| formula | space group | method | result |
|---|---|---|---|
| MnCs$_2$As$_2$O$_6$ | P2$_1$ | r2SCAN+U | density 4.08 g/cm³ |
| CoPt2Zn | P4/mmm | r2SCAN | density 15.37 g/cm³; cohesive energy 4.74 eV/atom; states at Fermi level 0.382 per eV per atom |